DFT results

crystal, symmetry, system, functional, result
Sn, #74, -, LDA, D(E) averaged from about 0.4 eV below to about 0.4 eV above E_F 0.486 states/eV per atom
HfVS4, #187, ferromagnetic, r2SCAN, D(E) averaged from about 0.4 eV below to about 0.4 eV above E_F 0.197 states/eV per atom; spin polarisation near the Fermi level 19.30 %; highest spin magnetic moment among all atomic sites 1.080 Bohr magnetons
Hf4Ta2CN5, #164, -, PW91, D(E) averaged from about 0.4 eV below to about 0.4 eV above E_F 0.246 states/eV per atom
B27 TiSi, -, -, PBEsol, D(E) averaged from about 0.4 eV below to about 0.4 eV above E_F 0.421 states/eV per atom
Sc12MnCoTe4, #189, -, AM05, D(E) averaged from about 0.4 eV below to about 0.4 eV above E_F 1.004 states/eV per atom
MnFe2Co4Ni5, Pmm2, +1.6% biaxial strain in the (001) plane, LDA, D(E) averaged from about 0.4 eV below to about 0.4 eV above E_F 1.143 states/eV per atom; spin polarisation near the Fermi level -26.22 %; highest spin magnetic moment among all atomic sites 2.737 Bohr magnetons
Ti3AlGe2, #194, -, r2SCAN, D(E) averaged from about 0.4 eV below to about 0.4 eV above E_F 0.494 states/eV per atom
Nb3MoCo8, #115, at a pressure of 3 GPa, PBE, D(E) averaged from about 0.4 eV below to about 0.4 eV above E_F 1.600 states/eV per atom; spin polarisation near the Fermi level -7.85 %; highest spin magnetic moment among all atomic sites 0.384 Bohr magnetons